Computed values

compound	symmetry	case	theory	remark	surface energy γ [J/m^2]
C40 tantalum digermanide	-	(0001) face, 6.8 Å film	DFT-PBE	-	1.7
trigonal Al3YN4	P3m1	(11-20) face, 6.5 Å film	MACE-MPA-0 (machine-learned potential)	-	1.1
orthorhombic cobalt monoboride	Pnma	(010) face, 9.1 Å film	DFT (LDA)	doubtful: it includes the strain energy of another functional's geometry	3.7
monoclinic Ta3Hf2	C2/m	(100) face, 20.7 Å film	rev-vdW-DF2	-	2.2
orthorhombic Fe2KS3	Cmcm	(110) face, 13.3 Å film	DFT-PBEsol	doubtful	0.2
PbSnO2	R3m	(11-20) surface, 3.8 Å film	DFT (LDA)	-	0.0
tetragonal MnCoKAs2	I-4m2	(100) face, 3.8 Å film	DFT-PBEsol	-	1.0
TiWNi2	P4/mmm	(110) surface, 7.5 Å film	DFT-PBEsol	-	2.6
orthorhombic SnCuMn2	Ama2	(100) face, 4.3 Å film	DFT-PBEsol	-	1.4
hexagonal PdPtSi	P-62m	(10-10) face, 5.6 Å film	DFT-PBE	-	1.6
tetragonal Ni2YSi2	I4/mmm	(100) face, 7.9 Å film	PW91	doubtful: it includes the strain energy of another functional's geometry	1.8
hexagonal MoVN2	P-6m2	(11-20) face, 6.9 Å film	DFT-PBE	doubtful: it includes the strain energy of another functional's geometry	2.4
WMo2	Fmmm	(010) surface, 11.1 Å film	EAM (force field)	-	2.3
orthorhombic PtZrSi	Pnma	(001) face, 15.1 Å film	MACE-MPA-0+D3(BJ) (machine-learned potential)	-	2.8
InAlO3	Cc	(010) surface, 9.2 Å film	PBE+D3	doubtful: it includes the strain energy of another functional's geometry	1.3
HfZr	P-6m2	(11-20) surface, 9.6 Å film	PET-OMat-S (machine-learned potential)	-	1.8